Calculated properties

## gaseous MoCl5(py)⁻, triplet, anion of: pentachloro(pyridine)molybdenum
B2GP-PLYP-D3(BJ)//ωB97X-D3(BJ) results
remark: the singlet is spin-contaminated, so the true gap is probably about twice this
electronic energy of the singlet relative to the triplet: 0.37 eV